Simulation summary

r2SCAN shifted to the HSE06 gap run on copper(II) tantalate (Imm2) finished: photon energy at which the direct absorption coefficient reaches 1 μm⁻¹ = 3.56 eV, calculated offset of the absorption onset above the band gap = 0.03 eV, photon energy at which the direct absorption coefficient reaches 10 μm⁻¹ = 3.83 eV, α_dir(589 nm) = 0.00 per μm, ideal solar cell efficiency η (thickness L = 0.5 μm, direct absorption) = 1.0 %
r2SCAN shifted to the HSE06 gap run on BaPt(PO4)2 (C2/m) finished: photon energy at which the direct absorption coefficient reaches 1 μm⁻¹ = 3.97 eV, calculated offset of the absorption onset above the band gap = 0.54 eV, photon energy at which the direct absorption coefficient reaches 10 μm⁻¹ = 4.97 eV, α_dir(589 nm) = 0.00 per μm, ideal solar cell efficiency η (thickness L = 0.5 μm, direct absorption) = 0.1 %
r2SCAN shifted to the HSE06 gap + SOC run on Ra2OAtF (C2/m) finished: photon energy at which the direct absorption coefficient reaches 1 μm⁻¹ = 3.46 eV, calculated offset of the absorption onset above the band gap = 0.10 eV, photon energy at which the direct absorption coefficient reaches 10 μm⁻¹ = 4.77 eV, α_dir(589 nm) = 0.00 per μm, ideal solar cell efficiency η (thickness L = 0.5 μm, direct absorption) = 1.4 %
r2SCAN shifted to the HSE06 gap run on Ca2LaBiO6 (P21/c) finished: photon energy at which the direct absorption coefficient reaches 1 μm⁻¹ = 4.01 eV, calculated offset of the absorption onset above the band gap = 0.43 eV, photon energy at which the direct absorption coefficient reaches 10 μm⁻¹ = 4.27 eV, α_dir(589 nm) = 0.00 per μm, ideal solar cell efficiency η (thickness L = 0.5 μm, direct absorption) = 0.0 %
r2SCAN+U shifted to the HSE06 gap run on iron(II) pyroborate (P-1) finished: photon energy at which the direct absorption coefficient reaches 1 μm⁻¹ = 4.00 eV, calculated offset of the absorption onset above the band gap = 0.50 eV, photon energy at which the direct absorption coefficient reaches 10 μm⁻¹ = 6.12 eV, α_dir(589 nm) = 0.00 per μm, ideal solar cell efficiency η (thickness L = 0.5 μm, direct absorption) = 0.2 %
r2SCAN+rVV10 shifted to the HSE06 gap run on C9H11AlO2S (P-1) finished: photon energy at which the direct absorption coefficient reaches 1 μm⁻¹ = 5.05 eV, calculated offset of the absorption onset above the band gap = 0.11 eV, photon energy at which the direct absorption coefficient reaches 10 μm⁻¹ = 5.59 eV, α_dir(589 nm) = 0.00 per μm, ideal solar cell efficiency η (thickness L = 0.5 μm, direct absorption) = 0.0 %
r2SCAN shifted to the HSE06 gap run on Ge(SO3)2 (P21/c) finished: photon energy at which the direct absorption coefficient reaches 1 μm⁻¹ = 5.32 eV, calculated offset of the absorption onset above the band gap = 0.25 eV, photon energy at which the direct absorption coefficient reaches 10 μm⁻¹ = 6.81 eV, α_dir(589 nm) = 0.00 per μm, ideal solar cell efficiency η (thickness L = 0.5 μm, direct absorption) = 0.0 %
r2SCAN+rVV10 shifted to the HSE06 gap run on Rb2CeYSe4 (P2/m) finished: photon energy at which the direct absorption coefficient reaches 1 μm⁻¹ = 3.01 eV, calculated offset of the absorption onset above the band gap = 0.15 eV, photon energy at which the direct absorption coefficient reaches 10 μm⁻¹ = 4.89 eV, α_dir(589 nm) = 0.00 per μm, ideal solar cell efficiency η (thickness L = 0.5 μm, direct absorption) = 2.8 %
r2SCAN+U shifted to the HSE06 gap run on chromium(III) metaphosphate (P21/c) finished: photon energy at which the direct absorption coefficient reaches 1 μm⁻¹ = 5.34 eV, calculated offset of the absorption onset above the band gap = 0.00 eV, photon energy at which the direct absorption coefficient reaches 10 μm⁻¹ = 6.94 eV, α_dir(589 nm) = 0.00 per μm, ideal solar cell efficiency η (thickness L = 0.5 μm, direct absorption) = 0.0 %
r2SCAN+rVV10 shifted to the HSE06 gap run on C4H7N3O (P21/c) finished: photon energy at which the direct absorption coefficient reaches 1 μm⁻¹ = 6.51 eV, calculated offset of the absorption onset above the band gap = 0.14 eV, photon energy at which the direct absorption coefficient reaches 10 μm⁻¹ = 6.82 eV, α_dir(589 nm) = 0.00 per μm, ideal solar cell efficiency η (thickness L = 0.5 μm, direct absorption) = 0.0 %
r2SCAN shifted to the HSE06 gap run on tungsten bronze K2LaNb5O15 finished: photon energy at which the direct absorption coefficient reaches 1 μm⁻¹ = 3.94 eV, calculated offset of the absorption onset above the band gap = 0.60 eV, photon energy at which the direct absorption coefficient reaches 10 μm⁻¹ = 4.33 eV, α_dir(589 nm) = 0.00 per μm, ideal solar cell efficiency η (thickness L = 0.5 μm, direct absorption) = 0.1 %
r2SCAN shifted to the HSE06 gap + SOC run on BaBi6O4(AsO4)4 (P-1) finished: photon energy at which the direct absorption coefficient reaches 1 μm⁻¹ = 4.22 eV, calculated offset of the absorption onset above the band gap = 0.03 eV, photon energy at which the direct absorption coefficient reaches 10 μm⁻¹ = 4.44 eV, α_dir(589 nm) = 0.00 per μm, ideal solar cell efficiency η (thickness L = 0.5 μm, direct absorption) = 0.0 %